DFT results

## clean Ru(0001), full inhibitor layer of trimethylamine (bound by NMe3 → C3H8N* + ½ H2), grafting density 3.2 molecules/nm², 1.57 nm² simulation cell
r2SCAN+rVV10 results
mean length of the C-Ru bonds to the surface: 2.27 Å
mean length of the N-Ru bonds to the surface: 2.25 Å
mean Bader charge of a molecule's largest adsorbed fragment: -0.34 e
change in the cell's dipole moment from the uninhibited surface (positive if its positive end points outward): 2.11 e Å